Calculated properties

an O vacancy near the interface of HfO2/SiO2 on Si(001), 0.1 Å into the amorphous HfO2 from interface 2, the first interface of SiO2 with HfO2, at a site bonded to 2 Hf + 1 Si; TASK (remark: one site in one model; shallow levels aren't counted; a nearby site is lower; a lower state of another sort isn't counted; the defect moves or rebonds away from this site; includes a wider rearrangement of the stack; a lower structure may be missing); equilibrium trap charge state with EF at Ev of Si: 2 e; stable defect charge at the n-type limit of the Si gap (EF = E_CBM): 0.00 e
threefold-coordinated Si atom (O_3≡Si•) near the interface of SiO2 on Si(001) (model 4), at a depth of 3.3 Å in amorphous SiO2 from interface 1; TASK (remark: one site in one model; shallow levels aren't counted; its depth differs with its charge); equilibrium trap charge state with EF at Ev of Si: 1 e; stable defect charge at the n-type limit of the Si gap (EF = E_CBM): 0.00 e
interstitial hydrogen near the interface between Si4O5N2 and Si(001), 0.9 Å into the Si from interface 1, bonded to 1 N at charge +1, bonded to 1 Si at charge -1; HISS (remark: one site in one model; shallow levels aren't counted; its depth differs with its charge); equilibrium trap charge state with EF at Ev of Si: 1 e; stable defect charge at the n-type limit of the Si gap (EF = E_CBM): -1 e
a Si vacancy near the interface of Si3N4 on Si(001), 1.1 Å into the Si from interface 2, at a site bonded to 2 N + 2 Si; r2SCAN (remark: one site in one model; shallow levels aren't counted; includes a wider rearrangement of the stack); equilibrium trap charge state with EF at Ev of Si: 2 e; stable defect charge at the n-type limit of the Si gap (EF = E_CBM): -2 e